Calculated properties

## N DB (backed by 2 Si) near the Si(001)/nitrided SiO2 interface, 1.9 Å into the amorphous SiO2 from interface 2, total charge 0, reaction: N-H + H′2 → N-H′ + HH′
r2SCAN results
remark: one path at one site in one model; the same calculation in HSE06 missed its lab check
energy of the initial state with respect to a lone neutral passivated site and a free H2 molecule: 0.00 eV
ETS − [E(neutral passivated site) + E(H2, gas)]: 3.55 eV
final-state energy minus the summed energies of the separate neutral passivated site and gas-phase H2 molecule: 0.00 eV

## near-interface dangling-bond defect on a Si atom bonded to three O atoms, in SiO2 on the polar (0001)/(000-1) surfaces of 4H-SiC, 4.6 Å into the amorphous SiO2 from interface 1, the Si face, (0001), of 4H-SiC against SiO2, total charge 0, reaction: Si-H + H′2 → Si-H′ + HH′
RPBE results
remark: one path at one site in one model; the same calculation in HSE06 missed its lab check
energy of the initial state with respect to a lone neutral passivated site and a free H2 molecule: 0.19 eV
ETS − [E(neutral passivated site) + E(H2, gas)]: 3.00 eV
final-state energy minus the summed energies of the separate neutral passivated site and gas-phase H2 molecule: 0.23 eV

## SiO2 on Si0.75Ge0.25(001) with the in-plane lattice parameter of the Si0.75Ge0.25 fixed to that of Si, Si dangling bond (backed by two Si and one Ge, a centre of the Pb family) near the interface, 0.9 Å into the Si0.75Ge0.25 from interface 1, total charge 0, reaction: Si-H + H′2 → Si-H′ + HH′
HISS results
remark: one path at one site in one model; the same calculation in HSE06 missed its lab check
energy of the initial state with respect to a lone neutral passivated site and a free H2 molecule: 0.11 eV
ETS − [E(neutral passivated site) + E(H2, gas)]: 2.82 eV
final-state energy minus the summed energies of the separate neutral passivated site and gas-phase H2 molecule: 0.21 eV

## near-interface Si dangling bond (back bonds: 2 N, 1 O) in Si2N2O on Si(001), 3.5 Å into the amorphous Si2N2O from interface 1, total charge 0, reaction: Si-H + H′2 → Si-H′ + HH′
r2SCAN results
remark: one path at one site in one model; not checked against measurements
energy of the initial state with respect to a lone neutral passivated site and a free H2 molecule: 0.80 eV
ETS − [E(neutral passivated site) + E(H2, gas)]: 2.73 eV
final-state energy minus the summed energies of the separate neutral passivated site and gas-phase H2 molecule: 0.18 eV

## a Si dangling bond (backed by three N) near the interface of Si3N4 on the polar faces of GaN, 1.0 Å into the amorphous Si3N4 from interface 2, the N face, (000-1), of GaN against Si3N4, total charge 0, reaction: Si-H + H′2 → Si-H′ + HH′
RPBE results
remark: one path at one site in one model; not checked against measurements
energy of the initial state with respect to a lone neutral passivated site and a free H2 molecule: 1.23 eV
ETS − [E(neutral passivated site) + E(H2, gas)]: 2.87 eV
final-state energy minus the summed energies of the separate neutral passivated site and gas-phase H2 molecule: 0.52 eV

## onefold-coordinated O atom bonded to a single Hf near the interface of amorphous HfO2 on monolayer WSe2, 1.2 Å into the amorphous HfO2 from interface 1, total charge 0, reaction: O-H + H′2 → O-H′ + HH′
HISS results
remark: one path at one site in one model; not checked against measurements
energy of the initial state with respect to a lone neutral passivated site and a free H2 molecule: 0.00 eV
final-state energy minus the summed energies of the separate neutral passivated site and gas-phase H2 molecule: 0.00 eV

## silicon dangling bond back-bonded to three nitrogen atoms near the interface of Si3N4 on polar Al0.25Ga0.75N faces, 5.1 Å into the amorphous Si3N4 from interface 2, the N face, (000-1), of Al0.25Ga0.75N against Si3N4, total charge 0, reaction: Si-H + H′2 → Si-H′ + HH′
r2SCAN results
remark: one path at one site in one model; not checked against measurements
energy of the initial state with respect to a lone neutral passivated site and a free H2 molecule: 0.46 eV
ETS − [E(neutral passivated site) + E(H2, gas)]: 2.74 eV

## Si2=N• dangling bond near the Si3N4/Si(001) interface, 3.3 Å into the amorphous Si3N4 from interface 1, total charge 0, reaction: N-H + H′2 → N-H′ + HH′
r2SCAN results
remark: one path at one site in one model; not checked against measurements
energy of the initial state with respect to a lone neutral passivated site and a free H2 molecule: 0.48 eV
ETS − [E(neutral passivated site) + E(H2, gas)]: 3.40 eV
final-state energy minus the summed energies of the separate neutral passivated site and gas-phase H2 molecule: 0.19 eV

## silicon dangling bond with two Si neighbors and one O neighbor, near the interface of a HfO2/SiO2 bilayer on Si(001), 0.6 Å into the Si from interface 1, the upper (001) face of Si against SiO2, total charge 0, reaction: Si-H + H′2 → Si-H′ + HH′
RPBE results
remark: one path at one site in one model; the same calculation in HSE06 missed its lab check
energy of the initial state with respect to a lone neutral passivated site and a free H2 molecule: 0.86 eV
final-state energy minus the summed energies of the separate neutral passivated site and gas-phase H2 molecule: 0.34 eV

## threefold-coordinated Si atom bonded to two Si and one O, close to the Al2O3/Si(001) interface, 0.6 Å into the Si from interface 1, the upper (001) face of Si against Al2O3, total charge 0, reaction: Si-H + H′2 → Si-H′ + HH′
HISS results
remark: one path at one site in one model; the same calculation in HSE06 missed its lab check
energy of the initial state with respect to a lone neutral passivated site and a free H2 molecule: 0.16 eV
ETS − [E(neutral passivated site) + E(H2, gas)]: 2.45 eV
final-state energy minus the summed energies of the separate neutral passivated site and gas-phase H2 molecule: 0.16 eV

## Ga dangling bond back-bonded to three N atoms near the Al2O3/Al0.25Ga0.75N(0001) interface, 0.9 Å into the Al0.25Ga0.75N from interface 1, the Ga face, (0001), of Al0.25Ga0.75N against Al2O3, total charge 0, reaction: Ga-H + H′2 → Ga-H′ + HH′
r2SCAN results
remark: one path at one site in one model; not checked against measurements
energy of the initial state with respect to a lone neutral passivated site and a free H2 molecule: 0.88 eV
ETS − [E(neutral passivated site) + E(H2, gas)]: 1.99 eV
final-state energy minus the summed energies of the separate neutral passivated site and gas-phase H2 molecule: 0.52 eV

## near-interface N dangling bond with three Ga back bonds for SiO2 on polar-oriented GaN, 1.0 Å into the GaN from interface 2, the N face, (000-1), of GaN against SiO2, total charge 0, reaction: among the atoms of N-H + H′2, a step that breaks H-H and forms N-H and Si-H
RPBE results
remark: one path at one site in one model; not checked against measurements
energy of the initial state with respect to a lone neutral passivated site and a free H2 molecule: 1.76 eV
final-state energy minus the summed energies of the separate neutral passivated site and gas-phase H2 molecule: 1.99 eV